Relaxed structures from a DFT study of these cases:
- an O vacancy with added H near the interface of monoclinic HfO2(001) on amorphous SiO2
- an O vacancy near the interface of monoclinic HfO2(001) on amorphous SiO2

They can include metastable forms and reference structures, such as a clean host or a free molecule. Learned potentials proposed many of the starting structures, and made any amorphous part.

A periodic cell (HHf50O177Si39, charge +3), relaxed in r2SCAN:
267
Lattice="11.4649 0 0 0.1224 11.5557 0 0 0 26.6217" pbc="T T T"
O 0.551 4.041 0.044
O 10.5 1.803 0.098
O 2.902 8.6 0.101
O 7.952 8.81 0.115
O 3.452 11.276 0.102
O 1.188 6.7 0.201
O 6.141 4.114 0.291
O 2.8 2.247 0.521
O 9.669 5.258 0.544
O 0.61 9.274 0.516
O 7.463 0.209 0.635
Hf 5.692 11.359 0.647
O 5.479 6.948 0.78
Hf 3.561 6.733 0.931
Hf 10.014 8.979 0.959
Hf 0.795 2.194 1.198
Hf 7.76 4.459 1.205
Hf 9.143 0.748 1.382
Hf 4.723 3.146 1.36
Hf 2.417 10.055 1.546
Hf 0.148 5.547 1.558
Hf 6.838 7.963 1.66
O 1.197 0.268 1.79
O 8.307 2.653 1.8
O 3.601 4.849 1.755
O 5.844 9.687 1.89
O 10.656 7.325 2.018
O 5.482 1.418 2.374
O 10.149 10.656 2.419
O 0.926 3.737 2.537
O 7.769 6.127 2.457
O 3.299 8.315 2.585
O 10.826 1.716 2.737
O 8.627 8.636 2.728
O 6.308 3.997 2.808
O 1.68 6.245 2.828
O 3.856 10.926 2.807
O 10.35 5.08 3.244
O 8.16 0.521 3.292
O 3.55 2.807 3.253
O 1.261 9.691 3.311
O 5.918 7.548 3.51
Hf 7.145 2.25 3.642
Hf 0.34 11.51 3.637
Hf 2.624 4.574 3.667
Hf 9.51 6.927 3.685
Hf 4.843 9.301 3.735
Hf 3.982 1.011 4.017
Hf 10.867 3.309 4.123
Hf 6.34 5.65 4.13
Hf 1.782 7.883 4.125
Hf 8.684 10.264 4.079
O 1.946 0.74 4.428
O 8.86 3.006 4.5
O 4.336 5.363 4.456
O 6.666 10.004 4.459
O 11.236 7.514 4.597
O 5.873 1.259 5.042
O 1.308 3.568 5.108
O 8.229 5.88 5.117
O 10.566 10.483 5.079
O 3.655 8.189 5.175
O 11.146 1.415 5.338
O 6.595 3.729 5.372
O 2.063 6.007 5.406
O 8.945 8.338 5.386
O 4.372 10.649 5.388
O 8.296 11.251 5.941
O 3.607 1.962 5.954
O 10.498 4.344 5.974
O 1.393 8.872 6.024
O 5.977 6.532 6.063
Hf 1.598 1.671 6.261
Hf 8.482 4.02 6.301
Hf 3.957 6.302 6.313
Hf 10.857 8.575 6.335
Hf 6.298 10.929 6.27
Hf 9.92 0.373 6.69
Hf 5.345 2.692 6.683
Hf 0.769 5.003 6.742
Hf 7.71 7.308 6.758
Hf 3.138 9.596 6.756
O 8.984 2.201 7.129
O 4.353 4.461 7.122
O 6.691 9.075 7.115
O 2.108 11.346 7.06
O 11.349 6.814 7.287
O 6.227 1.003 7.667
O 1.658 3.311 7.716
O 10.907 10.23 7.696
O 8.581 5.637 7.776
O 4.012 7.881 7.78
O 0.105 1.251 7.957
O 7.027 3.601 7.976
O 2.446 5.857 7.982
O 9.365 8.159 8.043
O 4.781 10.479 7.979
O 8.848 0.057 8.522
O 4.353 2.399 8.598
O 11.199 4.684 8.685
O 6.642 7.009 8.722
O 2.112 9.258 8.766
Hf 7.926 1.844 8.867
Hf 3.313 4.101 8.907
Hf 5.674 8.777 8.913
Hf 1.101 11.062 8.882
Hf 10.243 6.477 9.063
Hf 4.709 0.553 9.281
Hf 2.445 7.338 9.329
Hf 9.428 9.81 9.318
Hf 0.148 2.823 9.355
Hf 7.117 5.166 9.379
O 2.708 0.308 9.616
O 7.416 9.549 9.686
O 5.07 4.883 9.85
O 9.625 2.412 9.896
O 0.524 7.174 10.032
O 6.594 0.831 10.26
O 2.045 3.023 10.297
O 11.31 10.024 10.282
O 8.958 5.339 10.368
O 0.456 0.92 10.543
O 7.31 3.29 10.526
O 2.732 5.491 10.546
O 4.203 7.73 10.468
O 5.173 10.169 10.594
O 9.589 7.933 10.759
O 9.003 10.976 11.089
O 4.326 1.462 11.178
O 11.269 3.717 11.322
Hf 2.31 1.107 11.521
O 6.678 6.131 11.546
Hf 7.125 10.523 11.482
Hf 9.21 3.647 11.592
Hf 4.704 5.851 11.588
Hf 6.128 2.22 11.771
Hf 11.378 8.378 11.756
Hf 10.608 0.075 11.88
Hf 1.605 4.425 11.931
Hf 3.915 9.295 11.926
O 2.797 10.817 12.083
O 2.006 8.021 12.269
Hf 8.3 7.098 12.407
O 7.354 8.834 12.427
O 4.906 3.826 12.496
O 9.594 1.654 12.842
O 10.881 9.939 12.779
O 7.144 0.677 12.881
O 2.505 2.826 12.897
O 7.59 3.094 13.045
O 9.425 5.041 13.025
O 3.109 5.645 13.034
O 0.717 0.709 13.182
O 10.426 7.284 13.219
O 4.316 7.78 13.23
O 0.604 5.364 13.319
O 5.404 10.415 13.31
Si 2.797 7.175 13.493
Si 3.961 3.038 13.593
O 4.695 1.535 13.697
Si 8.194 1.715 13.677
H 5.928 9.692 13.724
Si 10.617 5.764 13.876
O 8.023 6.955 14.348
O 1.511 9.959 14.333
Si 4.949 0.097 14.461
Si 0.762 11.404 14.56
O 2.163 7.5 14.937
O 3.884 3.657 15.024
O 10.703 11.143 15.099
O 3.816 11.044 15.174
O 8.148 1.683 15.288
O 10.556 5.417 15.446
O 6.131 0.216 15.493
Si 1.482 8.862 15.535
O 8.864 9.181 15.484
O 1.457 0.503 15.816
Si 8.21 7.7 15.767
O 11.392 8.691 15.894
Si 10.24 9.848 16
Si 6.877 1.415 16.314
O 5.946 2.744 16.388
O 6.767 7.856 16.438
Si 2.781 11.138 16.431
Si 4.577 3.634 16.497
O 2.304 9.606 16.735
O 4.797 5.19 16.809
O 9.098 6.91 16.876
Si 10.334 5.879 17.012
O 3.49 2.953 17.455
O 0.21 6.622 17.513
O 10.103 10.332 17.509
O 3.377 0.309 17.654
O 4.58 7.76 17.665
O 7.193 0.837 17.771
Si 6.096 8.349 17.819
O 6.368 9.934 17.855
Si 4.216 6.198 17.956
O 10.063 4.716 18.139
O 2.638 6.019 18.096
Si 3.067 1.727 18.415
O 1.497 1.751 18.727
Si 1.226 6.407 18.756
Si 7.019 11.105 18.772
Si 10.034 10.604 19.097
O 6.666 7.732 19.213
O 4.975 5.716 19.29
O 10.742 0.388 19.41
O 8.447 10.732 19.446
Si 10.717 4.412 19.641
O 1.352 7.757 19.608
O 4.008 1.81 19.7
O 0.664 5.206 19.675
Si 0.356 1.497 19.859
O 10.744 9.392 19.902
O 5.878 11.373 19.87
O 10.981 2.86 19.951
Si 6.158 6.465 20.092
O 7.39 5.471 20.328
Si 0.731 8.943 20.488
O 1.798 10.173 20.454
Si 4.802 0.819 20.704
O 9.803 4.911 20.879
O 1.13 1.036 21.226
O 5.868 1.7 21.518
Si 8.349 5.011 21.546
O 5.498 6.838 21.531
O 3.637 0.058 21.564
Si 2.16 11.277 21.601
O 5.257 4.187 21.974
O 0.561 8.483 22.037
O 7.786 3.579 22.127
Si 6.284 2.994 22.368
Si 5.056 5.681 22.576
O 8.319 6.151 22.724
O 1.691 10.625 23.035
O 3.558 5.791 23.105
Si 0.756 9.317 23.407
O 6.086 2.469 23.903
O 6.009 5.779 23.884
Si 7.402 6.548 24.013
O 10.78 9.751 23.981
O 10.141 0.654 24.326
O 7.134 8.114 24.27
O 11.248 2.944 24.404
O 1.714 4.651 24.352
O 8.283 10.383 24.509
O 3.552 1.375 24.584
Si 3.229 5.128 24.55
O 1.367 8.385 24.587
O 10.71 5.458 24.759
Si 9.814 10.726 24.804
Si 4.827 2.389 24.887
O 4.132 3.835 24.953
Si 0.341 4.318 25.049
Si 11.101 1.573 25.192
Si 7.285 9.368 25.286
O 8.14 5.972 25.355
O 1.137 1.042 25.689
O 3.467 6.174 25.709
O 5.946 10.143 25.716
Si 9.694 6.166 25.782
Si 2.777 1.047 25.969
O 10.149 7.677 26.02
Si 1.403 8.184 26.18
O 5.231 1.775 26.364
O 9.981 10.736 26.433

A periodic cell (HHf50O177Si39, charge +3), relaxed in r2SCAN:
267
Lattice="11.4649 0 0 0.1224 11.5557 0 0 0 26.6217" pbc="T T T"
O 0.55 4.041 0.048
O 10.499 1.803 0.099
O 2.907 8.602 0.108
O 7.956 8.803 0.11
O 3.452 11.276 0.097
O 1.198 6.696 0.215
O 6.146 4.11 0.289
O 2.801 2.247 0.524
O 9.673 5.262 0.546
O 0.613 9.273 0.526
O 7.467 0.211 0.633
Hf 5.696 11.357 0.636
O 5.487 6.943 0.784
Hf 3.567 6.734 0.933
Hf 10.016 8.982 0.961
Hf 0.794 2.199 1.201
Hf 7.762 4.465 1.205
Hf 9.144 0.752 1.383
Hf 4.726 3.148 1.359
Hf 2.42 10.062 1.547
Hf 0.149 5.548 1.564
Hf 6.843 7.967 1.659
O 1.195 0.272 1.788
O 8.312 2.66 1.802
O 3.601 4.851 1.752
O 5.845 9.69 1.882
O 10.659 7.329 2.021
O 5.487 1.425 2.373
O 10.152 10.662 2.421
O 0.929 3.742 2.541
O 7.774 6.135 2.458
O 3.301 8.322 2.586
O 10.828 1.724 2.74
O 8.63 8.645 2.727
O 6.312 4.007 2.807
O 1.682 6.251 2.831
O 3.859 10.938 2.798
O 8.164 0.531 3.292
O 3.562 2.821 3.259
O 10.352 5.088 3.25
O 1.267 9.704 3.316
O 5.925 7.561 3.51
Hf 7.152 2.262 3.641
Hf 0.346 11.522 3.64
Hf 2.629 4.585 3.668
Hf 9.513 6.937 3.689
Hf 4.845 9.311 3.726
Hf 3.988 1.019 4.014
Hf 10.871 3.318 4.128
Hf 6.345 5.662 4.13
Hf 1.781 7.892 4.124
Hf 8.692 10.274 4.079
O 1.949 0.767 4.419
O 4.338 5.389 4.447
O 8.865 3.015 4.508
O 6.67 10.017 4.452
O 11.236 7.527 4.601
O 5.88 1.278 5.041
O 1.313 3.585 5.108
O 8.232 5.896 5.12
O 10.572 10.498 5.08
O 3.656 8.208 5.169
O 11.15 1.43 5.345
O 6.602 3.751 5.368
O 2.065 6.024 5.405
O 8.948 8.356 5.388
O 4.372 10.668 5.368
O 8.302 11.27 5.941
O 3.614 1.964 5.962
O 10.506 4.361 5.98
O 1.393 8.877 6.022
O 5.978 6.553 6.062
Hf 1.603 1.692 6.261
Hf 8.488 4.041 6.306
Hf 3.956 6.332 6.306
Hf 10.858 8.597 6.337
Hf 6.302 10.941 6.255
Hf 9.921 0.391 6.696
Hf 5.352 2.716 6.674
Hf 0.775 5.027 6.745
Hf 3.133 9.623 6.741
Hf 7.709 7.329 6.761
O 2.072 11.351 7.032
O 8.999 2.225 7.143
O 4.348 4.481 7.092
O 6.705 9.101 7.115
O 11.351 6.838 7.296
O 6.247 1.021 7.66
O 1.66 3.335 7.71
O 10.905 10.252 7.697
O 8.589 5.66 7.78
O 4.006 7.914 7.772
O 4.788 10.507 7.937
O 0.106 1.273 7.973
O 7.032 3.625 7.972
O 2.457 5.891 7.98
O 9.36 8.183 8.05
O 8.848 0.078 8.536
O 4.393 2.442 8.594
O 11.208 4.712 8.702
O 6.65 7.042 8.715
O 2.109 9.298 8.76
Hf 7.931 1.873 8.876
Hf 3.342 4.143 8.89
Hf 5.662 8.803 8.912
Hf 1.088 11.076 8.872
Hf 10.255 6.515 9.072
Hf 4.77 0.572 9.233
Hf 2.465 7.382 9.331
Hf 9.369 9.824 9.332
Hf 0.156 2.851 9.352
Hf 7.116 5.199 9.379
O 2.729 0.388 9.513
O 7.377 9.576 9.721
O 5.069 4.955 9.817
O 9.638 2.409 9.92
O 0.537 7.228 10.041
O 6.618 0.856 10.266
O 2.066 3.064 10.27
O 11.262 10.072 10.278
O 8.972 5.367 10.372
O 7.32 3.326 10.52
O 2.739 5.535 10.534
O 4.206 7.793 10.47
O 5.125 10.208 10.53
O 0.472 0.959 10.586
O 9.611 7.947 10.763
O 4.364 1.481 11.125
O 8.96 10.972 11.133
O 11.293 3.718 11.333
Hf 2.406 1.147 11.379
O 6.691 6.14 11.519
Hf 9.22 3.683 11.576
Hf 4.704 5.934 11.579
Hf 7.035 10.514 11.58
Hf 10.544 0.078 11.815
Hf 6.151 2.242 11.78
Hf 11.392 8.423 11.762
Hf 1.634 4.454 11.908
Hf 3.929 9.436 11.981
O 2.592 10.828 11.972
O 1.962 8.028 12.303
O 4.901 3.876 12.447
Hf 8.31 7.083 12.397
O 7.428 8.82 12.403
O 10.998 10.042 12.807
O 7.192 0.711 12.877
O 9.652 1.666 12.9
O 2.511 2.813 12.867
O 7.641 3.121 13.028
O 9.472 5.063 13.005
O 3.116 5.641 13.023
O 4.309 7.769 13.144
O 5.296 10.604 13.062
O 10.461 7.319 13.239
O 0.631 5.368 13.315
O 0.624 0.806 13.446
Si 2.805 7.177 13.467
O 4.808 1.644 13.643
Si 3.98 3.079 13.559
H 0.429 1.708 13.745
Si 8.219 1.74 13.687
Si 10.65 5.783 13.87
Si 4.978 0.101 14.297
O 8.006 6.862 14.332
O 1.51 9.936 14.371
Si 0.68 11.279 14.741
O 2.228 7.477 14.943
O 3.836 3.666 15.003
O 3.752 11.254 15.032
O 10.632 11.032 15.231
O 8.122 1.701 15.293
O 6.11 0.183 15.411
O 10.586 5.373 15.428
O 8.937 9.002 15.506
Si 1.585 8.827 15.579
Si 8.186 7.571 15.767
O 1.378 0.4 15.966
O 11.517 8.671 16.031
Si 10.244 9.696 16.114
Si 6.82 1.37 16.271
O 5.883 2.7 16.37
O 6.759 7.781 16.446
Si 2.87 11.153 16.395
Si 4.535 3.617 16.477
O 2.516 9.582 16.68
O 4.769 5.168 16.806
O 9.043 6.745 16.88
Si 10.323 5.774 17.007
O 3.436 2.962 17.445
O 0.174 6.542 17.525
O 3.464 0.329 17.614
O 10.023 10.143 17.614
O 7.153 0.791 17.727
O 4.577 7.729 17.683
Si 6.1 8.302 17.819
O 6.387 9.883 17.853
Si 4.203 6.17 17.964
O 10.079 4.595 18.123
O 2.621 6.018 18.114
Si 3.073 1.715 18.403
O 1.503 1.667 18.716
Si 1.194 6.361 18.767
Si 6.992 11.085 18.757
O 6.673 7.686 19.213
Si 9.986 10.556 19.171
O 4.966 5.675 19.291
O 10.739 0.333 19.369
O 8.404 10.76 19.495
Si 10.719 4.338 19.64
O 1.263 7.723 19.606
O 3.996 1.818 19.701
O 0.661 5.144 19.681
Si 0.357 1.428 19.845
O 5.831 11.357 19.833
O 10.991 2.793 19.96
O 10.684 9.383 20.039
Si 6.156 6.423 20.087
O 7.383 5.423 20.322
Si 0.695 8.9 20.531
O 1.783 10.112 20.465
Si 4.784 0.806 20.691
O 9.797 4.853 20.863
O 1.111 0.974 21.221
O 3.624 0.032 21.544
O 5.858 1.669 21.514
Si 8.346 4.969 21.539
O 5.503 6.807 21.526
Si 2.155 11.229 21.598
O 5.255 4.16 21.98
O 7.784 3.54 22.126
O 0.577 8.423 22.077
Si 6.279 2.962 22.365
Si 5.061 5.657 22.578
O 8.323 6.118 22.711
O 1.702 10.589 23.041
O 3.564 5.778 23.108
Si 0.764 9.29 23.426
O 6.084 2.442 23.901
O 6.017 5.764 23.883
Si 7.413 6.532 24.002
O 10.79 9.742 23.99
O 10.147 0.649 24.326
O 7.148 8.102 24.258
O 11.243 2.945 24.407
O 1.723 4.637 24.361
O 8.291 10.374 24.505
O 3.547 1.377 24.584
Si 3.236 5.123 24.556
O 1.372 8.365 24.606
O 10.724 5.464 24.761
Si 9.821 10.72 24.805
Si 4.827 2.381 24.887
O 4.144 3.833 24.959
Si 0.345 4.316 25.052
Si 11.1 1.573 25.194
O 8.152 5.966 25.346
Si 7.293 9.356 25.277
O 1.136 1.045 25.69
O 3.473 6.173 25.71
O 5.955 10.136 25.708
Si 9.702 6.168 25.783
Si 2.775 1.048 25.971
O 10.157 7.678 26.024
Si 1.407 8.179 26.197
O 5.232 1.77 26.365
O 9.984 10.735 26.434

A periodic cell (HHf50O177Si39, charge +1), relaxed in r2SCAN:
267
Lattice="11.4649 0 0 0.1224 11.5557 0 0 0 26.6217" pbc="T T T"
O 10.486 1.838 0.101
O 0.522 4.087 0.052
O 2.883 8.653 0.114
O 7.93 8.839 0.111
O 3.444 11.329 0.098
O 1.181 6.736 0.228
O 6.135 4.172 0.305
O 2.776 2.303 0.518
O 9.626 5.306 0.523
O 0.584 9.313 0.529
O 7.449 0.253 0.628
Hf 5.676 11.404 0.665
O 5.458 7.01 0.764
Hf 3.546 6.783 0.944
Hf 9.988 9.021 0.975
Hf 0.773 2.24 1.214
Hf 7.745 4.5 1.237
Hf 9.119 0.795 1.399
Hf 4.711 3.198 1.386
Hf 0.116 5.588 1.579
Hf 2.398 10.108 1.559
Hf 6.813 8.004 1.678
O 1.181 0.322 1.786
O 8.29 2.692 1.809
O 3.59 4.904 1.757
O 5.829 9.737 1.892
O 10.619 7.361 2.013
O 5.46 1.454 2.377
O 10.119 10.698 2.411
O 0.896 3.78 2.541
O 7.734 6.175 2.463
O 3.275 8.356 2.587
O 10.801 1.755 2.738
O 8.601 8.68 2.734
O 6.279 4.033 2.822
O 1.646 6.278 2.839
O 3.835 10.97 2.804
O 3.525 2.857 3.24
O 10.306 5.12 3.231
O 8.13 0.566 3.294
O 1.226 9.741 3.278
O 5.88 7.593 3.507
Hf 0.193 0.006 3.652
Hf 7.12 2.297 3.676
Hf 2.603 4.628 3.693
Hf 9.48 6.975 3.71
Hf 4.818 9.353 3.754
Hf 3.959 1.06 4.031
Hf 10.843 3.359 4.141
Hf 1.754 7.94 4.129
Hf 8.653 10.312 4.099
Hf 6.302 5.697 4.163
O 1.92 0.78 4.427
O 8.835 3.047 4.502
O 4.302 5.415 4.473
O 6.64 10.04 4.465
O 11.208 7.562 4.587
O 5.849 1.316 5.05
O 1.288 3.641 5.095
O 8.198 5.936 5.113
O 10.531 10.554 5.068
O 3.629 8.249 5.18
O 11.124 1.471 5.338
O 6.57 3.779 5.378
O 2.044 6.088 5.421
O 8.932 8.398 5.394
O 4.356 10.721 5.374
O 3.576 2.043 5.915
O 1.345 9.003 5.925
O 8.261 11.303 5.947
O 10.477 4.399 5.955
O 5.942 6.59 6.071
Hf 1.572 1.738 6.276
Hf 8.457 4.065 6.321
Hf 10.835 8.641 6.348
Hf 6.265 10.958 6.299
Hf 3.913 6.372 6.368
Hf 9.882 0.425 6.715
Hf 5.301 2.737 6.708
Hf 0.75 5.078 6.764
Hf 7.679 7.37 6.788
Hf 3.085 9.657 6.757
O 8.952 2.244 7.134
O 4.321 4.512 7.107
O 6.688 9.137 7.122
O 2.145 11.466 7.101
O 11.319 6.887 7.259
O 6.189 1.04 7.682
O 1.618 3.37 7.694
O 10.87 10.292 7.686
O 8.555 5.671 7.754
O 3.989 7.965 7.794
O 0.077 1.292 7.932
O 6.993 3.631 7.96
O 2.43 5.936 8.037
O 4.758 10.516 7.974
O 9.34 8.215 8.073
O 1.96 9.286 8.517
O 8.822 0.101 8.565
O 4.245 2.403 8.577
O 11.121 4.732 8.609
O 6.663 7.075 8.698
Hf 7.867 1.883 8.891
Hf 3.307 4.221 8.92
Hf 1.045 11.105 8.892
Hf 5.644 8.825 8.981
Hf 10.241 6.549 9.07
Hf 4.71 0.557 9.307
Hf 0.069 2.892 9.309
Hf 7.107 5.222 9.363
Hf 2.487 7.562 9.448
Hf 9.378 9.852 9.408
O 5.092 4.943 9.742
O 7.374 9.587 9.745
O 2.697 0.152 9.77
O 9.569 2.481 9.854
O 0.535 7.071 9.988
O 1.962 3.16 10.244
O 6.577 0.845 10.284
O 8.964 5.396 10.35
O 11.285 10.084 10.275
O 4.399 7.747 10.426
O 0.37 1.048 10.502
O 7.26 3.344 10.513
O 2.841 5.555 10.624
O 5.086 10.2 10.61
O 9.682 7.942 10.801
O 4.295 1.539 11.117
O 2.133 8.875 11.116
O 11.212 3.857 11.233
O 9.007 10.876 11.232
Hf 2.287 1.417 11.323
Hf 9.164 3.722 11.512
Hf 4.769 5.878 11.547
O 6.753 6.134 11.465
Hf 7.018 10.478 11.61
Hf 6.126 2.202 11.834
Hf 0.139 8.223 11.786
Hf 10.848 11.422 11.945
Hf 1.474 4.629 11.988
Hf 3.816 9.249 12.073
O 5.064 3.95 12.411
Hf 8.376 7.087 12.402
O 7.331 8.771 12.434
O 1.561 6.804 12.597
O 1.348 0.209 12.672
O 2.525 2.958 12.752
O 7.139 0.586 12.91
O 7.783 2.921 12.949
O 11.114 9.771 12.878
O 4.157 7.444 12.969
O 9.752 1.317 13.053
O 9.298 4.987 13.05
O 4.968 10.763 13.09
O 10.505 7.063 13.189
O 3.285 5.202 13.324
H 1.8 11.074 13.286
Si 3.917 3.417 13.517
O 4.838 1.883 13.563
O 0.425 4.754 13.63
Si 2.804 6.739 13.642
Si 8.273 1.534 13.668
O 2.481 9.444 13.686
Si 10.546 5.569 13.935
Si 4.721 0.361 14.234
O 8.049 6.926 14.355
O 3.252 0.352 14.89
O 3.754 3.506 15.094
O 2.482 7.311 15.108
Si 2.018 8.902 15.153
O 8.014 1.583 15.262
O 5.792 0.286 15.435
O 10.438 11.246 15.41
O 10.356 5.352 15.52
O 9.231 8.912 15.541
O 0.437 8.974 15.47
Si 11.156 1.061 15.834
Si 8.26 7.625 15.786
Si 10.55 9.72 15.985
Si 6.698 1.382 16.226
O 1.107 0.357 16.292
O 2.788 9.763 16.294
Si 2.745 11.384 16.293
O 5.927 2.806 16.403
O 6.814 8.003 16.369
Si 4.54 3.652 16.484
O 4.724 5.243 16.684
O 8.896 6.738 17.006
Si 10.19 5.78 17.072
O 3.437 0.434 17.541
O 11.517 6.599 17.522
O 3.535 3.096 17.605
O 4.566 7.759 17.584
O 10.564 9.845 17.597
O 7.071 0.811 17.682
Si 6.072 8.359 17.748
Si 4.156 6.212 17.864
O 6.25 9.944 17.882
O 2.571 6.079 18.051
O 10.009 4.588 18.184
Si 3.145 1.771 18.426
Si 1.136 6.381 18.708
Si 7.039 11.091 18.693
O 1.582 1.808 18.782
Si 10.166 10.492 19.019
O 6.641 7.696 19.132
O 8.553 10.687 19.144
O 10.841 0.341 19.199
O 4.936 5.692 19.184
O 0.646 5.136 19.626
O 1.216 7.707 19.606
O 4.108 1.735 19.698
Si 10.705 4.326 19.66
Si 0.397 1.439 19.82
O 10.982 2.776 20.001
Si 6.117 6.432 20
O 6.064 11.365 19.953
O 10.727 9.469 20.142
O 7.357 5.447 20.281
O 1.868 10.052 20.473
Si 0.724 8.892 20.556
Si 4.885 0.763 20.72
O 9.787 4.864 20.884
O 1.131 0.914 21.186
O 5.442 6.811 21.436
Si 8.319 5.025 21.513
O 3.81 11.543 21.535
O 5.864 1.681 21.599
Si 2.212 11.197 21.582
O 5.216 4.18 21.971
O 7.753 3.612 22.136
O 0.612 8.414 22.101
Si 6.261 3.012 22.394
Si 5.026 5.694 22.533
O 8.292 6.209 22.65
O 1.741 10.588 23.034
O 3.54 5.822 23.096
Si 0.775 9.312 23.432
O 6.001 5.832 23.82
O 6.087 2.532 23.944
Si 7.393 6.606 23.958
O 10.799 9.796 23.968
O 7.109 8.166 24.244
O 10.135 0.689 24.326
O 11.231 2.987 24.412
O 1.708 4.683 24.366
O 8.291 10.401 24.499
O 3.545 1.441 24.593
Si 3.218 5.185 24.557
O 1.358 8.392 24.623
O 10.712 5.509 24.756
Si 9.82 10.754 24.802
Si 4.817 2.451 24.915
O 4.131 3.902 24.964
Si 0.328 4.361 25.06
Si 11.089 1.612 25.199
O 8.142 6.024 25.281
Si 7.274 9.407 25.285
O 1.127 1.078 25.673
O 3.448 6.244 25.702
O 5.943 10.199 25.71
Si 9.676 6.217 25.767
Si 2.762 1.101 25.975
O 10.135 7.725 26.013
Si 1.385 8.219 26.215
O 5.217 1.833 26.386
O 9.974 10.766 26.427
